First-principles data

Formula & Symmetry & Case & Method & Substitutional energy [eV] \\
\hline
CuAl2-type Ta$_2$Ni & - & $\mathrm{Pt_{Ni}}$, 1/8 substitution & PET-OMat-S (machine-learned potential) & -0.6 \\
CuAu-ordered CuInS2 & P-4m2 & Ru substituting for In, 1 in 8 & r2SCAN+rVV10 & 2.3 \\